DFT results

CaPtO3 (space group Cmcm), electrons
functional: HSE06 + spin-orbit coupling
thermopower at 300 K for a doping level of 1e+18 cm⁻³: -677 uV/K
thermopower at 300 K for a doping level of 1e+19 cm⁻³: -479 uV/K
thermopower at 300 K for a doping level of 1e+20 cm⁻³: -284 uV/K
thermopower at 300 K for a doping level of 1e+21 cm⁻³: -115 uV/K

rhombohedral MnCaNa2F6 (space group R3, no. 146)
functional: r2SCAN + spin-orbit coupling
mL(Mn) with spins along the c direction: 0.002 Bohr magnetons
orbital moment μL of Mn for spins parallel to the a axis: 0.002 Bohr magnetons

hexagonal Al3FeSc2 (space group P63/mmc, no. 194)
functional: r2SCAN + spin-orbit coupling
magnetocrystalline anisotropy K: 0.067 MJ/m³
magnetocrystalline energy: 0.043 meV per magnetic atom

monoclinic CuIr2Rh6 (space group C2/m, no. 12), 193Ir nuclear gamma resonance (NGR) spectrum
functional: r²SCAN
Ir quadrupole splitting: -0.64 mm/s
main component Vzz of the EFG tensor at Ir: -3.96 ×10²¹ V/m²
iridium electric field gradient (EFG) asymmetry parameter: 0.58

Ni2Pt6Al (space group P42/mnm)
functional: r2SCAN + spin-orbit coupling
magnetocrystalline anisotropy K: 0.55 MJ/m³
magnetocrystalline energy: 0.22 meV per magnetic atom
anisotropy field: 6.1 T
magnetic hardness parameter √(K/(μ₀M_s²)): 3.64
theoretical limit of the magnetic energy product (BH)_max: 10 kJ/m³

tetragonal AuTi2HfN (space group P4/mmm, no. 123)
functional: r²SCAN
main component Vzz of the EFG tensor at Hf: -21.6 ×10²¹ V/m²
magnitude of e²qQ/h at the Hf site: 1763 MHz
highest nuclear quadrupole resonance frequency of hafnium: 378 MHz

a-As6Sb30Se64 (at.%)
functional: r²SCAN
static dielectric constant: 19.956

monoclinic Sn9TiO20 (space group C2/m, no. 12), antimony replacing tin (SbSn), 4i site at (0.4, 0, 0.9), under the growth conditions most favorable for the defect
functional: r2SCAN with HSE06 band edges
midgap formation energy: -1.23 eV

orthorhombic antiperovskite Ba3SiO
functional: r2SCAN + spin-orbit coupling
remark: The undoped crystal's own electrons and holes change the coefficient by 10 μV/K or more up to 10¹⁹ per cm³ at 600 K and up to 10²⁰ at 900 K, and the second set's often at heavier doping and lower temperature too. Those values hang on the gap, and on giving electrons and holes the same relaxation time. r2SCAN usually makes a gap too narrow
intrinsic S at 900 K: -15 uV/K

Ia-3d Y3Al5O12(110)/F-43m InAs(110) interface
functional: r2SCAN+rVV10
W_sep: 0.78 J/m²
dipole-induced potential shift at the interface: -0.73 eV

triclinic W2Ag2O7 (space group P-1, no. 2), tungsten vacancy (VW), 2i site at (0.23, 0.25, 0.72), in equilibrium with the host's decomposition products
functional: r2SCAN with HSE06 band edges
midgap formation energy: 3.28 eV

tetragonal ZnAuIrTi (space group P4mm, no. 99), 197Au nuclear gamma resonance (NGR) spectrum
functional: r²SCAN
Au quadrupole splitting: -0.37 mm/s
main component Vzz of the EFG tensor at Au: -3.47 ×10²¹ V/m²
gold electric field gradient (EFG) asymmetry parameter: 0.00